First-principles data

With r2SCAN shifted to the HSE06 gap, we obtain for CuO7P2Ra in P-1, #2 a direct absorption onset at α = 1 μm⁻¹ of 4.37 eV, a theoretical optical absorption onset relative to E_g of 0.04 eV, a direct absorption onset at α = 10 μm⁻¹ of 4.58 eV, an absorption coefficient at 589 nm from direct transitions of 0.00 per μm and an ideal solar cell efficiency for a 0.5 μm thick absorber with direct absorption only of 0.0 %. Calculations on sodium orthoplumbate in P-1, #2 with r2SCAN shifted to the HSE06 gap yield a direct absorption onset at α = 1 μm⁻¹ of 2.83 eV, a theoretical optical absorption onset relative to E_g of 0.02 eV, a direct absorption onset at α = 10 μm⁻¹ of 3.20 eV, an absorption coefficient at 589 nm from direct transitions of 0.00 per μm and an ideal solar cell efficiency for a 0.5 μm thick absorber with direct absorption only of 6.6 %.